DFT results

[harmonic transition-state theory on r2SCAN+rVV10//rev-vdW-DF2] Si(CH3)3* → Si(CH3)2* + CH3* on Ir(111) (remark: the same calculation in rev-vdW-DF2 missed its lab check on barriers): log10(k1/s⁻¹), forward step, T = 200 °C = 10.6, log10(k1/s⁻¹), forward step, T = 300 °C = 10.9, log10(k1/s⁻¹), forward step, T = 400 °C = 11.2, base-10 logarithm of the per-site reverse rate constant in s⁻¹ at 300 °C and unit coverages = 4.9
[transition-state theory on r2SCAN+rVV10] a single W adatom on W(110) (remark: this method missed its lab check on barriers): single-path hopping rate in the most favorable direction at 25 °C = 6.6e-05 s⁻¹, single-path hopping rate in the most favorable direction at 100 °C = 0.13 s⁻¹, single-path hopping rate in the most favorable direction at 250 °C = 730 s⁻¹, single-path hopping rate in the most favorable direction at 400 °C = 88000 s⁻¹
[r2SCAN] low-density amorphous structure of InGaZnO4 at 5.53 grams per cubic centimetre, O atom (bonded to 1 In, 1 Ga and 1 Zn at 1.82 to 2.15 Å), quenched structure 4, no defects (remark: such values missed their lab check; a learned potential made the glass): electric quadrupole coupling constant C_Q of the O-17 nucleus = 5.86 MHz, EFG asymmetry parameter η = 0.41
[G0W0@r2SCAN + r2SCAN relaxation energies] HfO2 (Pca21), B on O's site, on the 4a site with 3 Hf + 1 O neighbours at a mean 2.21 Å (remark: a charge may not be stable; the host's gap may be too narrow; not converged with the cell's size; not checked against measurements): double donor level (2+/+) above Ev = 3.96 eV, donor level (+/0) above Ev = 4.34 eV
[optB88-vdW//rev-vdW-DF2] CH3N(CH3)CH2C(CH3)O* on NiSi(010) (Ni/Si termination, cell with b < a < c) (remark: the same calculation in rev-vdW-DF2 missed its lab check on binding energies): adsorption Gibbs free energy ΔG_ads(T, p) at T = 200 °C and p = 10 Pa, harmonic approximation = -1.30 eV, adsorption Gibbs free energy ΔG_ads(T, p) at T = 300 °C and p = 10 Pa, harmonic approximation = -0.96 eV, adsorption Gibbs free energy ΔG_ads(T, p) at T = 400 °C and p = 10 Pa, harmonic approximation = -0.62 eV
[a mean-field microkinetic model on optB88-vdW//rev-vdW-DF2 (worse than guessing on published processes)] MoSi2 thermal ALD with alternating MoOCl4 and Si3H8 pulses, MoOCl4 first, on Si-terminated tetragonal MoSi2(112), doses: 10 Pa for 2 s then 100 Pa for 10 s, with 5 s purges (remark: this model missed its lab check; some by-products' volatility is assumed; saturation is unsure, as dense layers rebuild the surface; no growth of MoSi2, with solid SiO2 favoured; that may be false, as this functional puts deposition too far uphill): net Mo deposition per ALD cycle at 100 °C = 0.00 atoms/nm², net Si deposition per ALD cycle at 100 °C = 0.00 atoms/nm², net Mo deposition per ALD cycle at 300 °C = 0.00 atoms/nm², net Si deposition per ALD cycle at 300 °C = 0.00 atoms/nm², net Mo deposition per ALD cycle at 400 °C = 0.00 atoms/nm², net Si deposition per ALD cycle at 400 °C = 0.00 atoms/nm²
[r2SCAN] W replacing Ga, plus added H, near the interface of an amorphous Al2O3 layer on amorphous InGaZnO4, 0.5 Å into the a-InGaZnO4 from interface 1 (remark: one site in one model; a metastable level in HSE06; the glass itself may hold the carrier; the passivant doesn't stay bonded at the defect; includes a wider rearrangement of the stack; the same calculation in HSE06 missed its lab check): thermodynamic charge-state transition energy (+3/+2) measured from the valence band top of amorphous InGaZnO4 = 1.22 eV
[harmonic transition-state theory on optB88-vdW//rev-vdW-DF2] the reaction N2H4* → 2 NH2* on Ru(0001) precovered with 11.8 O per nm², 1.02 nm² cell (remark: the same calculation in rev-vdW-DF2 missed its lab check on clean surfaces' barriers; the layer rearranges into a higher form than its reference, and a lower one may exist; any barrier to entering the layer is left out): log10 of the reactive uptake coefficient at 300 °C, excluding site blocking by the layer = -0.1
[r2SCAN+rVV10] amorphous TiO2 with 4.1 OH per nm², reaction Ru(tmm)(CO)3 → Ru(tmm)(CO)2* + CO (Ru(tmm)(CO)3 = tricarbonyl(trimethylenemethane)ruthenium), 1.46 nm² cell (remark: this method missed its lab check on barriers; a lower path may exist; one patch of a glass that a learned potential made): activation energy from the adsorbed state = 1.82 eV, transition-state level, with the zero of energy at the separated reactants = 0.98 eV
[transition-state theory on rev-vdW-DF2//r2SCAN+rVV10] SiOCH model surface of methylated a-SiO2 (2.8 Si-CH3/nm², 1.4 OH/nm²), (tert-butylimido)tris(dimethylamido)tantalum adsorbed on a full inhibitor layer of (dimethylamino)trimethylsilane (bound by SiMe3(NMe2) + H* → SiC3H9* + C2H7N; 0.7 per nm²), supercell area of 1.45 nm² (remark: not checked against measurements; one patch of a glass that a learned potential made; the slab may have a lower form; with estimated vibrations): Arrhenius desorption activation energy of the intact molecule at 250 °C = 0.74 eV, lg(k_des/s⁻¹), molecular desorption, T = 150 °C = 10.9, lg(k_des/s⁻¹), molecular desorption, T = 250 °C = 12.6
[rev-vdW-DF2] cyclo[CH2CH2CH2CH2CH2CH2] adsorbate on tetragonal WSi2(112) with Si termination: d(C–C) in the adsorbate = 1.53 Å
[CCSD(T)//ωB97X-D3(BJ)] the gas-phase dissociative ionization e⁻ + ZnEt2 → ZnEt + C2H5⁺ + 2 e⁻ (remark: not checked against measurements): 0 K thermochemical limit for the reaction = 11.01 eV